Compound & Case & Theory & r$_{min}$(Ni–N) from the Ni center to the ligand [angstrom] & Maximum nickel-nitrogen bond distance, central atom to ligand [angstrom] & q(Ni) from IAO population analysis, central atom [e] & Partial atomic charge of the central Ni by Bader partitioning [e] \\
\hline
gaseous Ni(iPr-dad)2 & iPr-dad: 1,4-diisopropyl-1,4-diazabutadiene & PBE0-D3(BJ) & 1.973 & 2.00 & 1.10 & 1.05 \\